ordered In0.5Ga0.5N (P3m1)
functional: vdW-DF2
energy of formation: -0.21 eV per atom

CoFe2MnNi12 (R-3m)
functional: optB88-vdW
remark: doubtful: it includes the strain energy of another functional's geometry
energy of formation: -0.04 eV per atom

Cu3Fe4Ho4Li (P6_3mc)
functional: PBE
energy of formation: 0.09 eV per atom

ordered Sn0.5Si0.5O2 (C2)
functional: LDA
energy of formation: -2.32 eV per atom

CaLi3MnN3 (R-3)
functional: PBEsol
remark: doubtful: it includes the strain energy of another functional's geometry
energy of formation: -0.71 eV per atom

Co3PtTe4 (P2/m)
functional: PBE
energy of formation: -0.06 eV per atom

Co2ZrSn2 (I4/mmm)
functional: MACE-MPA-0 (machine-learned potential)
energy of formation: -0.03 eV per atom

NaFeTiO4 (Pnma)
functional: PBE+U
energy of formation: -2.56 eV per atom

IrNi3CuAl5 (P4mm)
functional: SevenNet-0 (machine-learned potential)
energy of formation: -0.65 eV per atom

Zr6AlSiC4 (P-6m2)
functional: r2SCAN+rVV10
remark: doubtful: it includes the strain energy of another functional's geometry
energy of formation: -0.94 eV per atom

ordered Sn0.25Si0.25Ge0.5 (P3m1)
functional: PBE
remark: doubtful: it includes the strain energy of another functional's geometry
energy of formation: 0.12 eV per atom

ordered LiTa0.5Nb0.5O3 (R3)
functional: RPBE
remark: doubtful: it includes the strain energy of another functional's geometry
energy of formation: -2.47 eV per atom

ordered Rb0.5Li0.5CuTe (P-3m1)
functional: PBE
energy of formation: -0.56 eV per atom

CNbTa (P3m1), ordering with P3m1 symmetry, 30% of pairs unlike
functional: MACE-MPA-0 (machine-learned potential)
energy of formation: -0.58 eV per atom

LaSc2N3 (P-3m1)
functional: PET-OMAD-S (machine-learned potential)
energy of formation: -1.65 eV per atom

MgZnO2 (P3m1)
functional: PBEsol+D3
remark: doubtful: it includes the strain energy of another functional's geometry
energy of formation: -2.09 eV per atom

FeMoNi2 (P4/mmm)
functional: SevenNet-0 (machine-learned potential)
energy of formation: 0.00 eV per atom

TiNb2N3 (P-3m1)
functional: optB88-vdW
energy of formation: -1.50 eV per atom

As2Ba (P6/mmm)
functional: TPSS
energy of formation: -0.84 eV per atom

Ba3Bi2C2Eu3 (P6_3/mmc)
functional: PBE+U
energy of formation: -0.19 eV per atom

N5Ta3Zr2 (I4/mmm)
functional: AM05
remark: doubtful: it includes the strain energy of another functional's geometry
energy of formation: -1.54 eV per atom

Sr2TiRuO6 (P4/mmm)
functional: r2SCAN
energy of formation: -2.78 eV per atom

Cu2Ni (C2/m)
functional: PBE
energy of formation: 0.02 eV per atom

B4ThTi (Cmmm)
functional: BLYP
remark: doubtful: it includes the strain energy of another functional's geometry
energy of formation: -0.60 eV per atom